HSE06 + SOC gives hole transport in rhombohedral Bi<sub>2</sub>Se<sub>2</sub>S (R-3m) a thermopower at 600 K for a doping level of 1e+18 cm⁻³ of 31 μV/K. HSE06 + SOC gives electrons in Zn2TiO4 (Fd-3m) a thermopower at 600 K for a doping level of 1e+18 cm⁻³ of -851 μV/K, a thermopower at 600 K for a doping level of 1e+19 cm⁻³ of -653 μV/K, a thermopower at 600 K for a doping level of 1e+20 cm⁻³ of -454 μV/K and a thermopower at 600 K for a doping level of 1e+21 cm⁻³ of -257 μV/K. HSE06 + SOC predicts that hole transport in cubic Ba<sub>2</sub>LaAuO<sub>6</sub> (Fm-3m) has a thermopower at 600 K for a doping level of 1e+18 cm⁻³ of 824 μV/K, a thermopower at 600 K for a doping level of 1e+19 cm⁻³ of 626 μV/K, a thermopower at 600 K for a doping level of 1e+20 cm⁻³ of 428 μV/K and a thermopower at 600 K for a doping level of 1e+21 cm⁻³ of 238 μV/K. HSE06 + SOC gives electrons in sulvanite-type Cu3VTe4 (P-43m) a thermopower at 600 K for a doping level of 1e+18 cm⁻³ of -723 μV/K, a thermopower at 600 K for a doping level of 1e+19 cm⁻³ of -525 μV/K, a thermopower at 600 K for a doping level of 1e+20 cm⁻³ of -330 μV/K and a thermopower at 600 K for a doping level of 1e+21 cm⁻³ of -157 μV/K. HSE06 + SOC gives electrons in Cu2AuSbS4 (I-42m) a thermopower at 600 K for a doping level of 1e+18 cm⁻³ of -247 μV/K, a thermopower at 600 K for a doping level of 1e+19 cm⁻³ of -167 μV/K and a thermopower at 600 K for a doping level of 1e+20 cm⁻³ of -117 μV/K. r²SCAN + SOC predicts that holes in ThCuPO (P4/nmm) (remark: The undoped crystal's own electrons and holes change the coefficient by 10 μV/K or more up to 10²⁰ per cm³ at 300 K, up to 10²⁰ at 600 K and up to 10²⁰ at 900 K, and the second set's often at heavier doping and lower temperature too. Those values, of which some even have their sign reversed, hang on the overlap, and on giving electrons and holes the same relaxation time. r2SCAN can close a real gap) has a thermopower at 600 K for a doping level of 1e+18 cm⁻³ of -1 μV/K. HSE06 + SOC gives hole transport in monoclinic BaAgBiSe<sub>3</sub> (P2<sub>1</sub>/m) a thermopower at 600 K for a doping level of 1e+21 cm⁻³ of 65 μV/K. HSE06 + SOC predicts that hole transport in tetragonal Ba<sub>2</sub>AgSbO<sub>6</sub> (I4/m) has a thermopower at 600 K for a doping level of 1e+18 cm⁻³ of 832 μV/K, a thermopower at 600 K for a doping level of 1e+19 cm⁻³ of 633 μV/K, a thermopower at 600 K for a doping level of 1e+20 cm⁻³ of 436 μV/K and a thermopower at 600 K for a doping level of 1e+21 cm⁻³ of 245 μV/K. HSE06 + SOC predicts that holes in ZnO (P63mc) has a thermopower at 600 K for a doping level of 1e+18 cm⁻³ of 742 μV/K, a thermopower at 600 K for a doping level of 1e+19 cm⁻³ of 543 μV/K, a thermopower at 600 K for a doping level of 1e+20 cm⁻³ of 347 μV/K and a thermopower at 600 K for a doping level of 1e+21 cm⁻³ of 165 μV/K. HSE06 + SOC gives hole transport in cubic Pd<sub>2</sub>In<sub>2</sub>O<sub>7</sub> (Fd-3m) a thermopower at 600 K for a doping level of 1e+18 cm⁻³ of 802 μV/K, a thermopower at 600 K for a doping level of 1e+19 cm⁻³ of 604 μV/K, a thermopower at 600 K for a doping level of 1e+20 cm⁻³ of 407 μV/K and a thermopower at 600 K for a doping level of 1e+21 cm⁻³ of 221 μV/K. HSE06 + SOC gives n-type conduction in monoclinic SrTiSiO<sub>5</sub> (C2/c) a thermopower at 600 K for a doping level of 1e+18 cm⁻³ of -779 μV/K, a thermopower at 600 K for a doping level of 1e+19 cm⁻³ of -580 μV/K, a thermopower at 600 K for a doping level of 1e+20 cm⁻³ of -382 μV/K and a thermopower at 600 K for a doping level of 1e+21 cm⁻³ of -186 μV/K. r²SCAN + SOC gives holes in BiSb3Te6 (Cm) (remark: The undoped crystal's own electrons and holes change the coefficient by 10 μV/K or more up to 10¹⁸ per cm³ at 300 K, up to 10¹⁹ at 600 K and up to 10²⁰ at 900 K, and the second set's often at heavier doping and lower temperature too. Those values hang on the gap, and on giving electrons and holes the same relaxation time. r2SCAN usually makes a gap too narrow. HSE06 gives these bands a gap of 0.12 eV) a thermopower at 600 K for a doping level of 1e+21 cm⁻³ of 56 μV/K. HSE06 + SOC gives n-type conduction in orthorhombic Sr<sub>2</sub>GeSe<sub>4</sub> (Ama2) a thermopower at 600 K for a doping level of 1e+21 cm⁻³ of -27 μV/K. HSE06 + SOC predicts that holes in InTeSe3 (P21/m) has a thermopower at 600 K for a doping level of 1e+18 cm⁻³ of 6 μV/K and a thermopower at 600 K for a doping level of 1e+19 cm⁻³ of 6 μV/K. r²SCAN + SOC predicts that n-type conduction in trigonal Bi<sub>2</sub>Ge<sub>2</sub>S<sub>5</sub> (P-3m1) (remark: The undoped crystal's own electrons and holes change the coefficient by 10 μV/K or more up to 10¹⁹ per cm³ at 600 K and up to 10²⁰ at 900 K, and the second set's often at heavier doping and lower temperature too. Those values, of which some even have their sign reversed, hang on the gap, and on giving electrons and holes the same relaxation time. r2SCAN usually makes a gap too narrow. HSE06 gives these bands a gap of 0.62 eV) has a thermopower at 600 K for a doping level of 1e+18 cm⁻³ of -39 μV/K. r²SCAN + SOC gives hole transport in rhombohedral Ge<sub>3</sub>As<sub>2</sub>Te<sub>6</sub> (R3m) (remark: The undoped crystal's own electrons and holes change the coefficient by 10 μV/K or more up to 10²⁰ per cm³ at 300 K, up to 10²⁰ at 600 K and up to 10²⁰ at 900 K, and the second set's often at heavier doping and lower temperature too. Those values hang on the overlap, and on giving electrons and holes the same relaxation time. r2SCAN can close a real gap. HSE06 gives these bands no gap) a thermopower at 600 K for a doping level of 1e+21 cm⁻³ of 32 μV/K. r²SCAN + SOC predicts that hole transport in nevskite (bismuth monoselenide) (remark: The undoped crystal's own electrons and holes change the coefficient by 10 μV/K or more up to 10²⁰ per cm³ at 300 K, up to 10²⁰ at 600 K and up to 10²¹ at 900 K, and the second set's often at heavier doping and lower temperature too. Those values, of which some even have their sign reversed, hang on the overlap, and on giving electrons and holes the same relaxation time. r2SCAN can close a real gap. HSE06 gives these bands no gap) has a thermopower at 600 K for a doping level of 1e+20 cm⁻³ of -1 μV/K. r²SCAN + SOC gives n-type conduction in orthorhombic Ba<sub>3</sub>Ga<sub>2</sub>N<sub>4</sub> (Pnna) a thermopower at 600 K for a doping level of 1e+21 cm⁻³ of -19 μV/K. HSE06 + SOC predicts that hole transport in rhombohedral Tl<sub>6</sub>TeO<sub>12</sub> (R-3) (remark: The holes are so heavy that they may hop rather than move in bands, which the calculation assumes) has a thermopower at 600 K for a doping level of 1e+18 cm⁻³ of 688 μV/K, a thermopower at 600 K for a doping level of 1e+19 cm⁻³ of 606 μV/K, a thermopower at 600 K for a doping level of 1e+20 cm⁻³ of 409 μV/K and a thermopower at 600 K for a doping level of 1e+21 cm⁻³ of 212 μV/K. HSE06 + SOC gives hole transport in orthorhombic Cu<sub>2</sub>CdSiSe<sub>2</sub>S<sub>2</sub> (Fmm2) a thermopower at 600 K for a doping level of 1e+18 cm⁻³ of 722 μV/K, a thermopower at 600 K for a doping level of 1e+19 cm⁻³ of 524 μV/K, a thermopower at 600 K for a doping level of 1e+20 cm⁻³ of 334 μV/K and a thermopower at 600 K for a doping level of 1e+21 cm⁻³ of 170 μV/K. HSE06 + SOC predicts that hole transport in rhombohedral BaAl<sub>2</sub>O(BO<sub>3</sub>)<sub>2</sub> (R32) (remark: The holes are so heavy that they may hop rather than move in bands, which the calculation assumes) has a thermopower at 600 K for a doping level of 1e+18 cm⁻³ of 836 μV/K, a thermopower at 600 K for a doping level of 1e+19 cm⁻³ of 637 μV/K, a thermopower at 600 K for a doping level of 1e+20 cm⁻³ of 438 μV/K and a thermopower at 600 K for a doping level of 1e+21 cm⁻³ of 238 μV/K. HSE06 + SOC predicts that holes in Ba2LuSbO6 (Fm-3m) has a thermopower at 600 K for a doping level of 1e+18 cm⁻³ of 821 μV/K, a thermopower at 600 K for a doping level of 1e+19 cm⁻³ of 622 μV/K, a thermopower at 600 K for a doping level of 1e+20 cm⁻³ of 424 μV/K and a thermopower at 600 K for a doping level of 1e+21 cm⁻³ of 229 μV/K. HSE06 + SOC gives hole transport in hexagonal ScInO<sub>3</sub> (P6<sub>3</sub>/mmc) a thermopower at 600 K for a doping level of 1e+18 cm⁻³ of 880 μV/K, a thermopower at 600 K for a doping level of 1e+19 cm⁻³ of 682 μV/K, a thermopower at 600 K for a doping level of 1e+20 cm⁻³ of 484 μV/K and a thermopower at 600 K for a doping level of 1e+21 cm⁻³ of 288 μV/K. r²SCAN + SOC predicts that electrons in YSe2 (P21/c) (remark: The undoped crystal's own electrons and holes change the coefficient by 10 μV/K or more up to 10¹⁸ per cm³ at 300 K, up to 10¹⁹ at 600 K and up to 10²⁰ at 900 K, and the second set's often at heavier doping and lower temperature too. Those values, of which some even have their sign reversed, hang on the gap, and on giving electrons and holes the same relaxation time. r2SCAN usually makes a gap too narrow. HSE06 gives these bands a gap of 0.54 eV) has a thermopower at 600 K for a doping level of 1e+20 cm⁻³ of -107 μV/K.